Computed values

Q: What does r2SCAN give for the (110) surface plane of orthorhombic PuPt intermetallic (Cmcm) (outermost layer Pu, subsurface Pt)?
A: The surface energy is 1.30 J/m².

Task: estimate the r2SCAN result for the (110) surface plane of Al₅Gd₃O₁₂ garnet (outermost layer half a plane of Al, subsurface O, from the bulk band edges).
Answer: ionization potential 7.20 eV

Task: estimate the r2SCAN result for the (001) surface of Sr2GeO4 (P21/c) (ending in SrO over O).
Answer: empty surface states below conduction bottom 0.56 eV and tensile surface stress averaged over directions 0.4 N/m

Q: What does r2SCAN with HSE06 band edges give for a vacant copper site (VCu) in nowackiite (As₄Cu₆S₁₂Zn₃) (site 9b at 0.04 0.59 0, in the growth that favours it most)?
A: The formation energy with Fermi level in mid gap is -0.03 eV.

Task: estimate the r2SCAN with HSE06 band edges result for aluminum substituting for silicon (AlSi) in orthorhombic GeMg₂N₄Si (Pmn2₁) (remark: further charges may be stable).
Answer: emission width at 300 K (electron capture at charge 0) 0.51 eV

Q: What does r2SCAN+rVV10 with HSE06 band edges give for a vacant sulfur site (VS) in rhombohedral S₃SbTl₃ (R3m) (remark: further charges may be stable)?
A: The transition level above valence band (+2/+1) is 0.73 eV, the transition level below conduction band (+2/+1) is 1.20 eV, the transition level above valence band (+1/0) is 1.01 eV and the transition level below conduction band (+1/0) is 0.93 eV.

Task: estimate the HSE06 result for the (100) surface plane of triclinic AsCaO₃ (P1̄) (outermost layer 2 O, subsurface O, from the bulk band edges).
Answer: electron affinity 1.64 eV

Task: estimate the r2SCAN with HSE06 band edges result for interstitial hydrogen (Hᵢ) in inverse spinel Ga₂MgO₄ (P4₁22).
Answer: transition level above valence band (+1/-1) 4.27 eV and transition level below conduction band (+1/-1) 0.49 eV

Task: estimate the r2SCAN result for the (101̄2) surface plane of trigonal LaYAg₂Sn₂ intermetallic (P3m1) (outermost layer Sn, subsurface LaYAg and, on the other side, outermost layer Ag, subsurface Sn).
Answer: mean surface energy 0.99 J/m² and mean tensile surface stress averaged over directions 0.7 N/m

Task: estimate the HSE06 result for the indium–scandium complex (InHf–ScHf) in baddeleyite-type HfO₂.
Answer: net spin moment (charge 0) 2 μB, net spin moment (charge -1) 1 μB and net spin moment (charge -2) 0 μB

Task: estimate the r2SCAN with HSE06 band edges result for a vacant boron site (VB) in monoclinic B₅NaO₉Pb (P2₁/c) (site 4e at 0.41 0.56 0.13).
Answer: transition level above valence band (-1/-3) 3.05 eV and transition level below conduction band (-1/-3) 2.89 eV

Task: estimate the r2SCAN+rVV10 with HSE06 band edges result for Na on Tm's site in Na3Tm2InSe6 (C2/m).
Answer: unpaired electrons outside 4f shells (charge 0) 0.00, unpaired electrons outside 4f shells (charge -1) 1 and unpaired electrons outside 4f shells (charge -2) 0.00

Task: estimate the r2SCAN result for a randomly mixed alloy of Mo₀.₀₆₂Sc₀.₉₃₈N (Fm3̄m).
Answer: mean nearest neighbour distances (Sc–N) 2.24 Å and mean nearest neighbour distances (Mo–N) 2.22 Å

Q: What does HSE06 give for the (11-20) surface of cinnabar (HgS) (P3221) (ending in Hg over 2 S and 2 Hg, from the bulk band edges)?
A: The ionization potential is 6.32 eV.
In the lab, HgS (phase not stated) shows an ionisation energy of 5.9 eV (photoelectric threshold).

Task: estimate the r2SCAN result for the (001) surface of Ba3Sc2O5S (P4/mmm) (ending in half a plane of S over Ba, from the bulk band edges).
Answer: electron affinity 1.92 eV

Task: estimate the r2SCAN result for the (102) surface plane of tetragonal LaPdGa₆ intermetallic (P4/mmm) (outermost layer Ga, subsurface Ga and Ga).
Answer: tensile surface stress averaged over directions 1.2 N/m